crystal & symmetry & system & functional & result & experimental value \\
\hline
trigonal Au$_2$(O$_2$)F$_6$ & P-31m & - & r2SCAN+rVV10 & density 4.31 g/cm³; energy above competing phases 215 meV/atom; cohesive energy 2.59 eV/atom & - \\
monoclinic MgRu$_2$Te$_5$ & P2$_1$/c & - & r2SCAN+rVV10 & density 7.33 g/cm³; energy above competing phases 61 meV/atom; cohesive energy 3.97 eV/atom & - \\
monoclinic CrSi$_3$ & P2$_1$/m & - & DFT-r2SCAN & density 4.05 g/cm³; energy above competing phases 92 meV/atom; cohesive energy 4.48 eV/atom; states at Fermi level 0.05 per eV per atom & - \\
rhombohedral InGe$_3$N$_3$ & R-3 & - & DFT-r2SCAN & density 4.68 g/cm³; energy above competing phases 182 meV/atom; cohesive energy 4.00 eV/atom; states at Fermi level 0.22 per eV per atom & - \\
monoclinic CaCSbF & Pm & - & DFT-r2SCAN & density 4.20 g/cm³; energy above competing phases 75 meV/atom; states at Fermi level 0.12 per eV per atom & - \\
monoclinic CoMn$_2$O$_5$ & P2$_1$ & - & r2SCAN+U & density 5.02 g/cm³; energy above competing phases 14 meV/atom & - \\
tetragonal CoPb & P4/nmm & - & DFT-r2SCAN & density 10.52 g/cm³; energy above competing phases 89 meV/atom; cohesive energy 3.68 eV/atom; states at Fermi level 0.62 per eV per atom & - \\
triclinic TlRuO$_4$ & P-1 & - & DFT-r2SCAN & density 8.32 g/cm³; energy above competing phases 11 meV/atom; cohesive energy 4.24 eV/atom; states at Fermi level 0.05 per eV per atom & - \\
orthorhombic NiSi$_2$N$_3$ & Cmc2$_1$ & - & DFT-r2SCAN & density 4.44 g/cm³; energy above competing phases 183 meV/atom; cohesive energy 5.54 eV/atom & - \\
tetragonal W$_7$Al & P4/mmm & - & DFT-r2SCAN & density 17.32 g/cm³; cohesive energy 7.36 eV/atom; states at Fermi level 0.532 per eV per atom & - \\
orthorhombic FeNbTe$_2$ & Pmna & - & r2SCAN+rVV10 & density 7.11 g/cm³; energy above competing phases 63 meV/atom; cohesive energy 4.52 eV/atom; states at Fermi level 0.37 per eV per atom & - \\
triclinic Ta$_3$Ir$_3$Bi$_2$ & P-1 & - & r2SCAN+rVV10 & density 15.50 g/cm³; energy above competing phases 65 meV/atom; cohesive energy 7.03 eV/atom; states at Fermi level 0.60 per eV per atom & - \\
orthorhombic ErMg$_2$ScO$_5$ & Pbam & spin-restricted & r2SCAN+U & density 5.77 g/cm³ & - \\
trigonal LaMgSi$_2$ & P-3m1 & - & DFT-r2SCAN & density 3.87 g/cm³; energy above competing phases 150 meV/atom; cohesive energy 4.22 eV/atom; states at Fermi level 0.33 per eV per atom & - \\
triclinic PdRuMoO$_6$ & P-1 & - & DFT-r2SCAN & density 6.50 g/cm³; energy above competing phases 130 meV/atom; cohesive energy 4.99 eV/atom; states at Fermi level 0.21 per eV per atom & - \\
hexagonal TiRu$_3$B$_2$ & P6$_3$/mcm & - & DFT-r2SCAN & density 8.55 g/cm³; energy above competing phases 222 meV/atom; cohesive energy 6.33 eV/atom; states at Fermi level 0.65 per eV per atom & - \\
SrCl2 & P42/mnm & - & DFT-r2SCAN & density 2.61 g/cm³; energy above competing phases 50 meV/atom; cohesive energy 4.27 eV/atom & SrCl2 (Fm-3m): cohesive energy = 295.2 kcal/mol; SrCl2 (fluorite, Fm-3m): density = 3.052 g/cm³ (300 K, X-ray) \\
triclinic Bi$_2$FePdO$_6$ & P-1 & - & r2SCAN+U+rVV10 & density 9.03 g/cm³; energy above competing phases 63 meV/atom & - \\
Cu3Mo2O10 & P21/c & - & r2SCAN+U & density 4.35 g/cm³; energy above competing phases 116 meV/atom & - \\
MnFeSi5 & P21/m & - & DFT-r2SCAN & density 4.39 g/cm³; energy above competing phases 88 meV/atom; cohesive energy 4.60 eV/atom; states at Fermi level 0.25 per eV per atom & - \\
Zr(CO3)2 & P31c & - & r2SCAN+rVV10 & density 2.89 g/cm³; cohesive energy 6.44 eV/atom & - \\
monoclinic Y$_2$Pt$_2$Te$_5$ & C2/m & - & r2SCAN+rVV10 & density 7.59 g/cm³; energy above competing phases 161 meV/atom; cohesive energy 4.66 eV/atom; states at Fermi level 0.45 per eV per atom & - \\
Lu4Cu2O7 & P21/m & - & DFT-r2SCAN & density 8.36 g/cm³; cohesive energy 6.47 eV/atom & - \\
triclinic Ca$_2$La$_2$O$_5$ & P-1 & - & DFT-r2SCAN & density 5.15 g/cm³; energy above competing phases 53 meV/atom; cohesive energy 6.34 eV/atom & - \\